{"compound": "Mg2NiSn2", "space_group": "C2/m", "method": "r²SCAN", "permittivity at 633 nm (ε1)": 7.1, "permittivity at 633 nm (ε2)": 28}